Calculated properties

According to HISS, Hf2CuPd (space group No. 225) has a density of states within about 0.2 eV of the Fermi level of 0.765 states/eV per atom and a mean Fermi velocity of 4.543 10⁵ m/s.

According to mTASK, Ba2Au2SnSbGe4 (space group No. 38) has a density of states within about 0.2 eV of the Fermi level of 0.246 states/eV per atom.

At the HISS+SOC level, ScZrN (space group P-6m2) shows a density of states within about 0.2 eV of the Fermi level of 0.251 states/eV per atom.

At the TM level, WPd2 (space group Immm) (on the lattice of NbPd2) shows a density of states within about 0.2 eV of the Fermi level of 0.575 states/eV per atom and a mean Fermi velocity of 4.774 10⁵ m/s.

According to TM, Pd7Co (space group No. 225) has a density of states within about 0.2 eV of the Fermi level of 1.491 states/eV per atom, a spin polarisation near the Fermi level of -59.25 % and a largest spin moment on one atom of 2.210 μB.

According to HSE, ordered W0.75Mo0.25 (space group No. 65) has a density of states within about 0.2 eV of the Fermi level of 0.361 states/eV per atom.

At the DFT-LDA level, Zr2Ge (space group I4/mcm) shows a density of states within about 0.2 eV of the Fermi level of 0.508 states/eV per atom.

At the TM level, Nb4Ta3Mo2 (space group No. 164) (constrained to the Nb4W3Mo2 lattice) shows a density of states within about 0.2 eV of the Fermi level of 1.015 states/eV per atom.

According to r²SCAN, TaVWRu (space group No. 99) (uniaxial [110] strain of -4.5%, laterally clamped) has a density of states within about 0.2 eV of the Fermi level of 0.416 states/eV per atom, a mean Fermi velocity of 3.887 10⁵ m/s, an energy relative to the unstrained cell of 42.08 meV/atom and a uniaxial stress, positive in tension of -20.51 GPa.

According to PBEsol+D3(BJ), KTlGe (space group No. 187) has a density of states within about 0.2 eV of the Fermi level of 0.171 states/eV per atom and a mean Fermi velocity of 3.534 10⁵ m/s.

According to HSE, PtGe2 (space group No. 225) has a density of states within about 0.2 eV of the Fermi level of 0.341 states/eV per atom and a mean Fermi velocity of 8.792 10⁵ m/s.

According to DFT-LDA, L12 TiPt3 (space group No. 221) (remark: doubtful) has a density of states within about 0.2 eV of the Fermi level of 0.455 states/eV per atom.

According to r2SCAN+rVV10, W3Rh (space group No. 71) (constrained to the W3Ag lattice) has a density of states within about 0.2 eV of the Fermi level of 0.924 states/eV per atom and a mean Fermi velocity of 3.488 10⁵ m/s.

According to optB86b-vdW, RbZn4P2Bi (space group No. 166) has a density of states within about 0.2 eV of the Fermi level of 0.164 states/eV per atom.

At the r²SCAN level, La2NiP2 (space group No. 139) shows a density of states within about 0.2 eV of the Fermi level of 0.259 states/eV per atom.

According to r²SCAN, Hf2CN (space group No. 129) has a density of states within about 0.2 eV of the Fermi level of 0.187 states/eV per atom.